First-principles data

Calculations on the Cl$_\text{O}$ defect in tetragonal calcium tungsten oxide with r2SCAN with HSE06 band edges (remark: further charges may be stable) yield a transition level above valence band (+1/0) of 3.78 eV and a transition level below conduction band (+1/0) of 1.90 eV.

With HSE06, we obtain for the S$_\text{P}$ defect in germanium diphosphide (GeP$_{2}$) (space group Pbam) (site 4g at 0.16 0.3 0) (remark: further charges may be stable) a transition level above valence band (+1/-1) of 1.56 eV and a transition level below conduction band (+1/-1) of 0.08 eV.

Calculations on the (110) facet of filled skutterudite ThRu$_{4}$P$_{12}$ (top layer half a plane of P, then P, from the bulk band edges) with HSE06 yield an ionization potential of 5.01 eV.

With HSE06, we obtain for the (10-10) facet of Ba$_{12}$Cl$_{5}$F$_{19}$ (space group P-62m) (top layer F, then Ba, from the bulk band edges) an ionization potential of 7.13 eV.

With r2SCAN with HSE06 band edges, we obtain for the Cl$_\text{O}$ defect in Ba$_{5}$V$_{3}$O$_{12}$F (space group P6$_{3}$/m) (site 12i at 0.09 0.35 0.58) (remark: further charges may be stable) an emission width at 300 K (hole capture at charge 0) of 0.68 eV.

With HSE06, we obtain for the S$_\text{F}$ defect in iridium trifluoride (IrF$_{3}$) (space group R-3c) a transition level above valence band (+1/0) of 0.24 eV, a transition level below conduction band (+1/0) of 2.99 eV, a transition level above valence band (0/-1) of 2.60 eV and a transition level below conduction band (0/-1) of 0.62 eV.

With r2SCAN+rVV10, we obtain for Tl$_{2}$Sn(BO$_{3}$)$_{2}$ (space group R-3m) a formation energy of -1.94 eV/atom.

With r2SCAN with HSE06 band edges, we obtain for the Bi$_\text{i}$ defect in Bi$_{3}$SbO$_{7}$ (space group P-1) (in the growth that favours it most) a formation energy with Fermi level at valence band top (charge +3) of -3.10 eV and a formation energy with Fermi level at valence band top (charge +1) of 1.66 eV.

Calculations on the (0001) facet of BCAO (BaCo$_{2}$(AsO$_{4}$)$_{2}$) (space group R-3) (top layer half a plane of Ba, then O) with r2SCAN+U yield a tensile surface stress averaged over directions of -0.3 N/m.

With r2SCAN with HSE06 band edges, we obtain for the C$_\text{N}$ defect in γ-germanium(IV) nitride an emission width at 300 K (electron capture at charge 0) of 0.51 eV.

With r2SCAN with HSE06 band edges, we obtain for magnesium orthosilicate (Mg$_{2}$SiO$_{4}$) (space group Fd-3m) (remark: only lower bounds) a p type limit above valence band of 0.97 eV.

With r²SCAN, we obtain for Pd and Zn on each other's sites in Pd$_{5}$ZnSe (space group P4/mmm) (charge: 0) an energy to exchange two nearby atoms of 1.43 eV.

With r2SCAN+rVV10 with HSE06 band edges, we obtain for Te vacancy in MgGeTe2 (space group R-3m) (in the growth that favours it most) (remark: further charges may be stable) a formation energy with Fermi level at valence band top (charge +2) of 1.11 eV and a formation energy with Fermi level at valence band top (charge 0) of 2.04 eV.

Calculations on the Ge$_\text{i}$ defect in lithium metagermanate (Li$_{2}$GeO$_{3}$) (space group Cmc2$_{1}$) with r2SCAN with HSE06 band edges (remark: further charges may be stable) yield a unpaired electrons (charge +4) of 0.00, a unpaired electrons (charge +3) of 1, a unpaired electrons (charge +2) of 0.00 and a unpaired electrons (charge 0) of 0.00.

Calculations on the Bi$_\text{i}$ defect in BaMg$_{5}$Bi$_{4}$ (space group P-3m1) with r2SCAN+rVV10 with HSE06 band edges yield a unpaired electrons (charge +1) of 0.00 and a unpaired electrons (charge 0) of 1.

Calculations on the V$_\text{N}$ defect in BaSiN$_{2}$ (space group Cmce) (site 8f at 0 0.1 0.42) with DD-RSH-CAM yield a transition level above valence band (0/-1) of 3.55 eV, a transition level below conduction band (0/-1) of 1.25 eV, a transition level above valence band (-1/-2) of 4.59 eV and a transition level below conduction band (-1/-2) of 0.21 eV.

Calculations on the (001) facet of CaP$_{7}$ (space group P2$_{1}$/c) (top layer CaP, then 2 P, from the bulk band edges) with HSE06 yield an electron affinity of 3.36 eV.

Calculations on Al on Zn's site in Zn2Ti3O8 (space group P4332) with HSE06 (remark: further charges may be stable) yield a transition level above valence band (+1/0) of 4.00 eV and a transition level below conduction band (+1/0) of 0.42 eV.

With r2SCAN+rVV10 with HSE06 band edges, we obtain for the Tm$_\text{Y}$ defect in YScSe$_{3}$ (space group C2/m) (in the growth that favours it most) a formation energy with Fermi level at valence band top (charge 0) of 0.04 eV.

Calculations on the Sn$_\text{Sb}$ defect in tetradymite-type Sb$_{2}$Te$_{2}$Se with r2SCAN+rVV10 with HSE06 band edges yield a transition level above valence band (0/-1) of 0.00 eV and a transition level below conduction band (0/-1) of 0.34 eV.

Calculations on a random alloy of Cr$_{0.75}$Mn$_{0.25}$Si (space group P2$_{1}$3) with r²SCAN yield a mean sizes of spin moments in atomic spheres (Cr) of 1.51 μB, a mean sizes of spin moments in atomic spheres (Mn) of 1.85 μB and a mean sizes of spin moments in atomic spheres (Si) of 0.06 μB.

Calculations on the (001) facet of C$_{12}$H$_{8}$Ag$_{2}$FeN$_{8}$ (space group C2/c) (top layer half a plane of Ag, then CH) with r2SCAN+rVV10 yield a theoretical gap at face of 1.79 eV.

Calculations on the (0001) facet of BaMg$_{2}$Bi$_{2}$ (space group P-3m1) (top layer Mg, then Bi, from the bulk band edges) with r2SCAN+rVV10 yield an electron affinity of 2.94 eV.

Calculations on the K$_\text{Ba}$ defect in Ba$_{2}$Hf$_{3}$O$_{8}$ (space group C2/m) with r2SCAN with HSE06 band edges yield an emission width at 300 K (electron capture at charge 0) of 0.72 eV.